DFT results

Within GGA-PBEsol, AuAlS₂ in P2/c, No. 13 (remark: doubtful) is found to have a static dielectric constant of 13.0.
Within r²SCAN, Mg2In2O5 in R3m (-1.5% uniaxial strain along [0001]) is found to have a static dielectric constant of 12.5.
Within r²SCAN, CsK₂Rb₂F₅ in C2/m, No. 12 (-2% [001] uniaxial strain) is found to have a static dielectric constant of 6.6.
Within GGA-PBEsol, MgBe₂SeS₂ in Cc, No. 9 is found to have a static dielectric constant of 7.9.
CsRb₂RhF₆ in R-3, No. 148 was studied in GGA-PBEsol, where its static dielectric constant equals 6.0.
cubic perovskite CsYbCl3 in Pm-3m (+1.6% uniaxial strain along [110]) was studied in SG4, where its static dielectric constant equals 9.9.
Within r²SCAN, Ba₂Al₃GaSe₈ in Pm, No. 6 is found to have a static dielectric constant of 8.4.
Within GGA-PBEsol, ZnAlBO₄ in I-4, No. 82 is found to have a static dielectric constant of 7.0.